[r²SCAN+rVV10] an SnS-type monolayer of PbGeSSe (Ge and Se above, Pb and S below), relaxed from a polar start (remark: not checked against measurements): Z_eff per metal atom over its polar displacement = 4.7 e